* amorphous Ga-Zn-O with Ga:Zn = 2:1, Ga atom (bonded to 4 O; 2.81 Å from the defect) at an O vacancy (charge 0; the missing O was bonded to 3 Ga; nearest metals Ga at 1.4 Å, Ga at 1.5 Å, Ga at 2.8 Å, Ga at 3.4 Å and Ga at 3.6 Å): LAK on r²SCAN geometries (remark: such values missed their lab check; a learned potential made the glass; includes a lasting rearrangement of the glass) C_Q(⁷¹Ga) 17.0 MHz
* amorphous Ga2O3, Ga atom (bonded to 5 O; 3.15 Å from the defect) at an O vacancy holding one H (charge -1; as H on metal; the missing O was bonded to 3 Ga; nearest metals Ga at 1.9 Å, Ga at 2.0 Å, Ga at 2.2 Å, Ga at 3.0 Å and Ga at 3.2 Å): LAK on r²SCAN geometries (remark: such values missed their lab check; a learned potential made the glass; metals trap two of the electrons) C_Q(⁷¹Ga) 15.6 MHz
* amorphous In-Ga oxide (In:Ga = 1:5), Ga atom (bonded to 4 O at 1.83 to 1.88 Å) (the lower in coupling of 2 such), defect-free, quenched sample 5: HSE06 on r²SCAN geometries (remark: such values missed their lab check; a learned potential made the glass) C_Q(⁷¹Ga) -16.8 MHz
* amorphous phase of In-Ga-Zn-O with 2:3:1 cation stoichiometry, Ga atom (with a share of the trapped electrons; neighbours O at 1.86, 1.90 and 1.93 Å; nearest metal In at 2.69 Å; 4.2 Å from the defect) at an O vacancy holding one H (charge -1; as H on metal; the missing O was bonded to 1 In, 1 Ga and 2 Zn; nearest metals Zn at 1.8 Å, Zn at 1.9 Å, Ga at 2.1 Å, In at 2.4 Å and In at 3.4 Å): r2SCAN (remark: such values missed their lab check; a learned potential made the glass; metals trap two of the electrons, and in HSE06 such forms are almost never as stable as charge +1) C_Q(⁷¹Ga) -14.1 MHz, asymmetry parameter η of the electric field gradient tensor 0.54
* amorphous In-Ga-Zn oxide (In:Ga:Zn = 1:4:1), Ga atom (bonded to 5 O at 1.86 to 2.04 Å) (the higher in coupling of 2 such), defect-free, quenched sample 4: r2SCAN (remark: such values missed their lab check; a learned potential made the glass) C_Q(⁷¹Ga) 21.7 MHz, asymmetry parameter η of the electric field gradient tensor 0.64